bare Mo(110) slab, reaction C4H7O* → C3H7* + CO* at a full inhibitor layer of butanoic acid (bound by nPrCOOH → C4H7O* + O* + ½ H2; 3.9 per nm²), supercell area of 1.54 nm² | r²SCAN+rVV10 | Bader charge of the reacting Mo atom at the transition state 0.75 e